B3LYP-D4/C-PCM with 12 explicit outer waters run on [Ce(HPO4)(H2O)8]+ (solvent: water), tricapped trigonal prismatic, doublet, ligand bound by 1 phosphoryl O, protonated at phosphoryl O; ligand, in any protonation state: phosphate finished: mean Ce–O_phosphoryl distance = 2.356 Å, average Ce–OH₂ bond length = 2.657 Å, hydrogen-bond number NHB (donor: solute, acceptor: outer waters) = 13, number of solute–outer water hydrogen bonds with the solute as acceptor = 9